DFT results

Crystal; Symmetry; System; Functional; Result
PbSnSeTe; No. 25; -; r2SCAN; "unit-cell parameter a 4.416 Å; b 6.313 Å; unit-cell parameter c 9.010 Å"
Mg5ZnGa6; Immm; In substituting for Mg (site 1 of 3), 1 in 15; r2SCAN; "unit-cell parameter a 4.211 Å; b 8.143 Å; unit-cell parameter c 12.71 Å; average bond length at the dopant site (12 nearest neighbors) 2.994 Å; ΔV/V (per-atom volumes) 0.978 %"